First-principles data

Formula, Symmetry, Case, Method, Remark, Substitution energy [eV]
tetragonal Mn₂Ti₃, "P4/mmm, tetragonal", "nickel dopant on a manganese site (NiMn) (site 1 of 2), site fraction 1/16", DFT-PBEsol, -, -0.7
TaNb2MoS8, P1, "Sb substituting for Nb (site 2 of 2), 1 in 4", DFT-HSE06, doubtful: it includes the strain energy of another functional's geometry, 5.4
scrutinyite-type tin dioxide, -, "lutetium dopant on a tin site (LuSn), site fraction 1/8", AM05, doubtful: it includes the strain energy of another functional's geometry, -2.3
MgZr2, C2/m, "Sc substituting for Zr, 1 in 24", r2SCAN+SOC, doubtful: it includes the strain energy of another functional's geometry, -0.2
γ-Ba₄O₉Ta₂, "P6₃/m, hexagonal", "lutetium dopant on a barium site (LuBa) (site 3 of 3), site fraction 1/8", DFT-PBEsol, -, 0.6
tetragonal In₅PtZr, "P4/mmm, tetragonal", "copper dopant on a platinum site (CuPt), site fraction 1/4", DFT-r2SCAN, doubtful, 1.8
ScZrRuIr, F-43m, "W substituting for Sc, 1 in 8", DFT-r2SCAN, -, 3.4
Tl4ZrTe4, C2/m, "Sb substituting for Te (next to 4 Tl and 2 Zr), 1 in 12", DFT-r2SCAN, doubtful, 1.5
monoclinic ordered Mg₀.₂₅Zn₀.₇₅S₀.₂₅Se₀.₇₅, "Cm, monoclinic", "antimony dopant on a magnesium site (SbMg), site fraction 1/4", DFT-HSE06, doubtful: it includes the strain energy of another functional's geometry, 4.6
monoclinic FePSe, "P2₁/c, monoclinic", "lead dopant on a phosphorus site (PbP), site fraction 1/12", DFT-PBEsol, -, 2.7
W2B, I4/mcm, "Bi substituting for W, 1 in 16", DFT-PBEsol, -, 5.1
tetragonal IrMg₄Zn, "I4/m, tetragonal", "gold dopant on an iridium site (AuIr), site fraction 1/10", PET-OMAD-S (machine-learned potential), -, -0.1
Ta3Si, P1, "Ti substituting for Ta (4-fold site), 1 in 24", r2SCAN+D3(BJ)-ATM, doubtful: it includes the strain energy of another functional's geometry, -0.3
Pd20Te7, R-3, "Mn substituting for Pd (site 3 of 4), 1 in 20", DFT-HSE06, -, -0.3
tetragonal Ag₂AlCu, "P4mm, tetragonal", "tin dopant on an aluminum site (SnAl), site fraction 1/8", PET-OMAD-S (machine-learned potential), -, 0.9
trigonal Ag₃C₆FeN₆, "P3̄1m, trigonal", "phosphorus dopant on a carbon site (PC), site fraction 1/12", DFT-PBEsol, -, -0.5